A vacancy–Cl defect pair (v_O–Cl_O) in m-ZrO2 (charge -2, spin 1/2, on the O site with 4 Zr at a mean 2.21 Å and the O site with 3 Zr at a mean 2.09 Å, about C1 symmetry, nucleus: Zr with 7 O at 2.06 to 2.25 Å, 3.44 Å from the atom with the most spin) was studied in r2SCAN on HSE06 geometries (remark: not checked against measurements), where its ⁹¹Zr nuclear quadrupole coupling constant (NQCC) equals -26.7 MHz.